First-principles data

formula & space group & system & method & result \\
\hline
ZnNi6La12 & Im-3 & - & r²SCAN & phonon energy below which half of the resistivity at 77 K lies 5.3 meV \\
EuCsSiS4 & P212121 & 300 K & r2SCAN+rVV10 & frequency below which heat is carried (50%) 30 cm-1; frequency below which heat is carried (90%) 57 cm-1 \\